Calculated properties

CaPd₃S₄ (space group Pm3̄n), point defect P_S, 1/16 substitution by r²SCAN => net spin magnetisation per cell 0.926 Bohr magnetons, max. atomic spin moment m_s 0.352 Bohr magnetons
K₂CuSb (space group Cmcm), point defect Sn_Sb, 1/8 substitution by GGA-PBEsol (remark: doubtful: the moment doesn't fit the electron count, so bands are partly filled on this k-mesh) => net spin magnetisation per cell 0.503 Bohr magnetons, max. atomic spin moment m_s 0.064 Bohr magnetons
Y2InAlN4 (space group Pm), neutral Y vacancy (site 1 of 2), 32-atom cell by mBEEF => net spin magnetisation per cell 3 Bohr magnetons, max. atomic spin moment m_s 0.513 Bohr magnetons
Hf₃Zr₂VN₆ (space group P4mm), neutral point defect Vac_V, 48 atoms per supercell by HSE (remark: not the ground state) => net spin magnetisation per cell 5.611 Bohr magnetons, max. atomic spin moment m_s 2.018 Bohr magnetons
RbTlCdSe₂ (space group C2/m), point defect P_Se (3-fold site), 1/12 substitution by LDA => net spin magnetisation per cell 0.998 Bohr magnetons, max. atomic spin moment m_s 0.487 Bohr magnetons
In₂GaAl₃N₆ (space group R3), neutral point defect V_In (site 1 of 2), 48 atoms per supercell by LDA => net spin magnetisation per cell 3 Bohr magnetons, max. atomic spin moment m_s 0.399 Bohr magnetons
chalcopyrite silver aluminium diselenide, vanadium substituting for Ag, doped with 25% vanadium by GGA-PBEsol => net spin magnetisation per cell 3.958 Bohr magnetons, max. atomic spin moment m_s 2.774 Bohr magnetons
NiTe₂V₂O₁₀ (space group P1̄), neutral point defect Vac_O (next to 1 Ni and 2 Te), 30 atoms per supercell by MS1 => net spin magnetisation per cell 4 Bohr magnetons, max. atomic spin moment m_s 1.633 Bohr magnetons
CdI2-type silicon(IV) sulfide, point defect Mo_Si, 1/9 substitution by TASK => net spin magnetisation per cell 2 Bohr magnetons, max. atomic spin moment m_s 1.757 Bohr magnetons
Cs₂SeF₂Cl₄ (space group I4/mmm), neutral point defect V_Se, 36 atoms per supercell by r²SCAN => net spin magnetisation per cell 4 Bohr magnetons, max. atomic spin moment m_s 0.640 Bohr magnetons
BaCoO₂ (space group P3₁21), neutral point defect V_Co, 36 atoms per supercell by r²SCAN => net spin magnetisation per cell 26 Bohr magnetons, max. atomic spin moment m_s 2.572 Bohr magnetons
V₃GaO₈ (space group P1), point defect Se_O (site 6 of 8), 1/24 substitution by HISS => net spin magnetisation per cell 6 Bohr magnetons